{"compound": "Li6B4O9", "space_group": "P21/c, No. 14", "method": "DFT (r2SCAN)", "E_f [eV/atom]": -2.5}